Within revTPSS, a (110) slab of magnesium germanium nitride (I4̄2d) (6.6 Å thin film) is found to have an electron affinity of 3.38 eV.

Within MACE-MPA-0 (machine-learned potential), a substitutional copper impurity at the ruthenium site in V₅RuGe₂ (P4̄m2) (1 out of 4) is found to have a substitution energy of 1.45 eV.

Within r²SCAN, a substitutional chlorine impurity at the silicon site in cubic magnesium silicide (1 out of 16) (remark: doubtful: a label or description may not fit the structure that was computed) is found to have a mean distance from the doped site to its 8 nearest neighbours of 3.056 Å.

A sheet of VPt₂S₄Te₂ (C2/m) (2-layer) was studied in MS0 (remark: doubtful: the cells may differ in a second way, such as a distortion that only some of them made, so their differences needn't come from the stated change), where its work function equals 4.97 eV.

Within HSE06, GaSn₂Sb (I4̄2d) is found to have a density of states within about 0.4 eV of the Fermi level of 0.043 states/eV per atom.

Within r²SCAN, VNi₁₄Ge (P4/mmm) (remark: doubtful) is found to have a density of states within about 0.4 eV of the Fermi level of 1.003 states/eV per atom, a spin polarisation near the Fermi level of -62.52 % and a largest spin moment on one atom of 0.916 μB.

A substitutional ruthenium impurity at the zirconium site in t-zirconium dioxide (1 out of 16) was studied in HSE06, where its substitution energy equals 8.68 eV.

Within HSE06, a (112̄0) slab of B₅PAs₃Sb (R3m) (3.4 Å thin film) is found to have a computed band gap of 2.01 eV.

A neutral cadmium-on-tellurium antisite defect (site 3 of 3) in ordered Cd₀.₅Hg₀.₅S₀.₅Te₀.₅ (P3m1) (pure-element reservoirs, 36-atom supercell) was studied in OFR2 (remark: doubtful: it includes the strain energy of another functional's geometry), where its formation energy equals 2.21 eV.

Within r²SCAN, a (001) slab of YNi₄As₂ (P4₂/mnm) (3.7 Å thin film) is found to have a work function of 4.20 eV.

Within rVV10, MnV₂S₆ (C2/m) is found to have a lattice constant a of 14.99 Å, a lattice constant b of 3.227 Å, a lattice constant c of 7.037 Å, a density of 3.621 g/cm³, a mean distance to the nearest neighbour of 2.310 Å and a β of the conventional cell of 109.8 °.

FrSnTe₃ (P1̄) was studied in GGA-PBEsol (remark: doubtful: it relaxed to a cell whose proportions differ from the given one's by over 8%), where its computed smallest direct gap equals 0.729 eV.

Within GGA-PBEsol, a (100) slab of CaY₂O₂ (I4/mmm) (3.9 Å thin film) is found to have a surface energy of 0.78 J/m².

Within WC, ordered Ta₀.₅Nb₀.₅W (P4mm) is found to have a density of states within about 0.4 eV of the Fermi level of 0.696 states/eV per atom.

A (112̄0) slab of Au₃Ag₃In₂ (P3m1) (4.4 Å thin film) was studied in WC (remark: doubtful: it includes the strain energy of another functional's geometry), where its surface energy equals 1.08 J/m².

Within HSE06, a (111) slab of Mg₆In₂N (Fm3̄m) (10.2 Å thin film) is found to have a work function of 3.78 eV.

Within r²SCAN+rVV10, a substitutional calcium impurity at the tantalum site (site 2 of 2) in 6R-tantalum(IV) sulfide (1 out of 8) is found to have a lattice constant a of 3.417 Å, a lattice constant c of 35.67 Å, a mean distance from the doped site to its 6 nearest neighbours of 2.652 Å and a change in volume per atom of 3.568 %.

Within HISS, a (100) film of LaTi₂Ga₄ (ca. 14 Å thick, in the ordered crystal's own setting, outermost Ga sites occupied by Al) is found to have a work function of 4.31 eV.

Within HSE06, a neutral La vacancy in MgLa2Pt3Sn4 (P-4m2) (30-atom cell, from the pure elements) (remark: doubtful: it includes the strain energy of another functional's geometry) is found to have a formation energy of 4.68 eV.

BaMo3Te3 (P63/m) was studied in r²SCAN-L, where its formation energy equals -0.70 eV per atom.

Within r²SCAN, Rh₂Ga₂Ge (P3̄m1) is found to have a lattice constant a of 4.143 Å and a lattice constant c of 5.212 Å.

Within PET-OMAD-S (machine-learned potential), the (001) surface of Mg4Y3Cu2 (C2/m) (7.6 Å film) is found to have a surface energy of 0.73 J/m².

A (001) slab of HfAuIn (Cmcm) (6.8 Å thin film) was studied in rev-vdW-DF2, where its work function equals 4.03 eV.

A (112̄0) slab of YScAu₂Ge₂ (P3m1) (8.7 Å thin film) was studied in r²SCAN, where its mean distance to the nearest neighbour equals 2.678 Å, its distance between the film's outermost nuclei equals 7.038 Å and its shortest distance between two atoms equals 2.505 Å.